| Crystal | Space group | Case | Method | Remark | Result |
|---|---|---|---|---|---|
| Hg5SeTe4 | #82 | - | TPSS | doubtful: it includes the strain energy of another functional's geometry | formation energy -0.1 eV/atom |
| CdHgTe2 | I-42d | (110) surface, 13.8 Å film | BLYP | - | ionization energy 4.8 eV |
| InAl4N5 | #82 | - | r²SCAN | - | volume 11 Å³/atom |
| ZrMoWO8 | #8 | - | GGA-PBEsol | doubtful | mean distance to the nearest neighbour 1.810 Å; lattice constant c 6.343 Å; mean distance from W to its 4 nearest neighbours 1.803 Å |
| CoPt2Ni3 | #164 | (10-10) surface plane, 4.6 Å film | HSE12s | - | work function 4.7 eV |
| IrN2 | P21/c | As substituting for N (site 1 of 2), 1 in 32 | GGA-PBEsol | doubtful: the cell isn't fully relaxed | substitution energy 2.4 eV |
| MgScPd4Ga2 | #166 | - | SevenNet-0 (machine-learned potential) | - | formation energy -0.8 eV/atom |
| Co5NiGa6 | #65 | (010) surface plane, 18.1 Å film | HSE | doubtful | work function 4.5 eV |